r2SCAN meta-GGA predicts that Hf2CAs (P63/mmc) (+1% biaxial strain in the (0001) plane) has a density of states within about 0.2 eV of the Fermi energy of 0.410 states/eV per atom, a total energy per atom referenced to zero strain of 3.243 meV/atom and a ⟨σ∥⟩ (tension positive) of 3.168 GPa.
DFT-LDA predicts that NiGe2 (C2/m) has a density of states within about 0.2 eV of the Fermi energy of 0.331 states/eV per atom.
r2SCAN meta-GGA gives Cd3SbCl3 (Pm-3m) a density of states within about 0.2 eV of the Fermi energy of 0.056 states/eV per atom, a shear modulus (VRH average) of 22.13 GPa, an E_VRH of 58.04 GPa, a C11 of 96.45 GPa, a C12 of 28.75 GPa and a C44 of 16.54 GPa.
r2SCAN meta-GGA predicts that AuNiP (P4/nmm) has a density of states within about 0.2 eV of the Fermi energy of 0.709 states/eV per atom.